barium pentatitanate (P2_1/c, no. 14), C_O, Wyck. 4e, frac. coords 0.21 0.57 0.67, defect's lowest-energy growth limit by r²SCAN with HSE06 band edges (remark: further charges may be stable) -> E_f(q = +2, EF = E_VBM) -2.26 eV, E_f(q = +1, EF = E_VBM) 1.01 eV